Computed values

crystal	symmetry	system	method	remark	result
tetragonal Ga2FeTe4	P-42m	-	r²SCAN	not the ground state	magnetic moment per atom 0.6 μ_B/atom
orthorhombic Bi2TiZr2Mg	Immm	under biaxial strain of +1% in the (001) plane	GGA-PBE	-	volume 23 Å³/atom